Calculated properties

With r2SCAN, we obtain for nickel palladium silicide (NiPd$_5$Si$_3$) (Amm2) a bulk modulus of 190 GPa.
With LDA, we obtain for lead cadmium tin telluride (Pb$_2$CdSnTe$_4$) (P2/m) a bulk modulus of 51 GPa.
Calculations on Hg$_4$CdZnS$_2$Se$_4$ (Cm) with PBEsol yield a bulk modulus of 56 GPa.
With MACE-MPA-0 (machine-learned potential), we obtain for TaRuSi (P21/m) a bulk modulus of 214 GPa.
With PBEsol, we obtain for indium gallium selenide (InGaSe$_2$) (Pmn2$_1$) a bulk modulus of 35 GPa.
Calculations on TaRhCu$_4$ intermetallic (F$\bar{4}$3m) with r2SCAN yield a bulk modulus of 217 GPa.
Calculations on Ga$_2$AgAsSe$_2$ (I$\bar{4}$m2) with MACE-MPA-0 (machine-learned potential) yield a bulk modulus of 51 GPa.
Calculations on K$_2$Fr$_4$I$_5$Cl (P$\bar{3}$m1) with PBEsol yield a bulk modulus of 11 GPa.